[r2SCAN] calcite-type InBO3: density = 5.50 g/cm³, energy above competing phases = -90 meV/atom, cohesive energy = 5.68 eV/atom
[r2SCAN] hexagonal NbZrN2 in P6_3/mmc, no. 194: density = 7.78 g/cm³, energy above competing phases = 118 meV/atom, cohesive energy = 6.95 eV/atom, states at Fermi level = 0.52 per eV per atom
[r2SCAN] trigonal Rh3Mg2Y in P-3m1, no. 164: density = 7.49 g/cm³, energy above competing phases = -8 meV/atom, cohesive energy = 4.61 eV/atom, states at Fermi level = 0.44 per eV per atom
[r2SCAN] HeSr3Al2O6 in I4/mmm: density = 4.81 g/cm³, energy above competing phases = 98 meV/atom, cohesive energy = 5.31 eV/atom
[r2SCAN] ζ-Ti4N3, spin polarisation off: density = 5.18 g/cm³, cohesive energy = 6.44 eV/atom, states at Fermi level = 0.774 per eV per atom
[r2SCAN] KCa26O27 in Fm-3m: density = 3.34 g/cm³, energy above competing phases = 30 meV/atom, cohesive energy = 5.55 eV/atom, states at Fermi level = 0.25 per eV per atom
[r2SCAN] rhombohedral InYTe2 in R-3m, no. 166: density = 5.59 g/cm³, energy above competing phases = 22 meV/atom, cohesive energy = 3.92 eV/atom
[r2SCAN] orthorhombic NdTe3 in Cmcm, no. 63: density = 6.76 g/cm³, energy above competing phases = -19 meV/atom, states at Fermi level = 0.20 per eV per atom
[r2SCAN+rVV10] orthorhombic CuKSe4 in P2_12_12_1, no. 19: density = 4.61 g/cm³, energy above competing phases = 0 meV/atom, cohesive energy = 3.12 eV/atom
[r2SCAN] orthorhombic Fe13Tc3 in Amm2, no. 38: density = 8.69 g/cm³, energy above competing phases = 58 meV/atom, cohesive energy = 4.91 eV/atom, states at Fermi level = 0.63 per eV per atom
[r2SCAN] monoclinic Cu3Pt in C2/m, no. 12: density = 12.73 g/cm³, cohesive energy = 4.46 eV/atom, states at Fermi level = 0.332 per eV per atom
[r2SCAN+rVV10] 1T-NbS2 in P-3m1: density = 4.47 g/cm³, energy above competing phases = 43 meV/atom, cohesive energy = 5.49 eV/atom, states at Fermi level = 0.64 per eV per atom; vs expt.: NbS2 (phase not stated): density 4.4 g/cm³, cohesive energy 5.68 eV per atom
[r2SCAN] Ni16V6Si7 G-phase: density = 7.20 g/cm³, energy above competing phases = -19 meV/atom, cohesive energy = 5.16 eV/atom, states at Fermi level = 0.64 per eV per atom
[r2SCAN] orthorhombic Cu9Ni2Y3 in Immm, no. 71: density = 7.48 g/cm³, energy above competing phases = 44 meV/atom, cohesive energy = 4.24 eV/atom, states at Fermi level = 0.46 per eV per atom
[r2SCAN] orthorhombic CuLaBaS3 in Pnma, no. 62: density = 5.08 g/cm³, energy above competing phases = -49 meV/atom, cohesive energy = 5.11 eV/atom
[r2SCAN] K2Cd3GeP4 in P-3m1: density = 4.07 g/cm³, energy above competing phases = 14 meV/atom, cohesive energy = 2.59 eV/atom
[r2SCAN] trigonal VNbC in P3m1, no. 156: density = 6.90 g/cm³, energy above competing phases = 74 meV/atom, cohesive energy = 6.75 eV/atom, states at Fermi level = 0.32 per eV per atom
[r2SCAN] hexagonal PtCs2 in P6_3/mmc, no. 194: density = 6.71 g/cm³, cohesive energy = 2.43 eV/atom
[r2SCAN] orthorhombic Al20BiGd11O48 in F222, no. 22: density = 6.05 g/cm³, energy above competing phases = 5 meV/atom, cohesive energy = 6.62 eV/atom
[r2SCAN+rVV10] RbAg3Te2 in C2/m: density = 6.55 g/cm³, energy above competing phases = -19 meV/atom, cohesive energy = 3.01 eV/atom
[r2SCAN+rVV10] Cu16Hg7RuSi8Te24S8 in Cm: density = 6.32 g/cm³, energy above competing phases = 84 meV/atom, cohesive energy = 3.32 eV/atom
[r2SCAN] alpha-Mg: density = 1.79 g/cm³, energy above competing phases = -1 meV/atom, cohesive energy = 1.71 eV/atom, states at Fermi level = 0.37 per eV per atom; vs expt.: density 1.738 g/cm³ (at STP), cohesive energy 1.517 eV per atom (enthalpy of atomisation)
[r2SCAN+rVV10] triclinic Ta3ScNa6Si6O24 in P1, no. 1: density = 4.18 g/cm³, energy above competing phases = 38 meV/atom, cohesive energy = 6.28 eV/atom
[r2SCAN] rhombohedral GaInZn3O6 in R3m, no. 160: density = 6.13 g/cm³, energy above competing phases = 14 meV/atom, cohesive energy = 4.22 eV/atom
[r2SCAN] monoclinic Ni4VGe in C2/m, no. 12: density = 8.83 g/cm³, energy above competing phases = 37 meV/atom, cohesive energy = 4.76 eV/atom, states at Fermi level = 0.61 per eV per atom
[r2SCAN] triclinic NbBi17Y6O36 in P1, no. 1: density = 7.78 g/cm³, energy above competing phases = 101 meV/atom, cohesive energy = 4.81 eV/atom
[r2SCAN] rhombohedral Al15FeMg8O32 in R-3m, no. 166: density = 3.64 g/cm³, energy above competing phases = 8 meV/atom, cohesive energy = 6.09 eV/atom
[r2SCAN] orthorhombic NiCaGe2 in Cmcm, no. 63: density = 5.56 g/cm³, energy above competing phases = -12 meV/atom, cohesive energy = 4.19 eV/atom, states at Fermi level = 0.42 per eV per atom
[HSE06] Sr7Mn4InSb4O24 in P1: density = 6.05 g/cm³, energy above competing phases = 52 meV/atom
[r2SCANh] hexagonal GaSc3N2 in P6_3/mmc, no. 194: density = 4.53 g/cm³, energy above competing phases = 48 meV/atom
[r2SCAN] hexagonal Zr2Si in P-62m, no. 189: density = 5.88 g/cm³, energy above competing phases = 56 meV/atom, cohesive energy = 6.12 eV/atom, states at Fermi level = 0.56 per eV per atom; vs expt.: Zr2Si (C16, I4/mcm): density 6 g/cm³
[r2SCAN+rVV10] tetragonal Bi2La4Te in I4/mmm, no. 139: density = 7.56 g/cm³, energy above competing phases = 17 meV/atom, cohesive energy = 4.80 eV/atom, states at Fermi level = 0.64 per eV per atom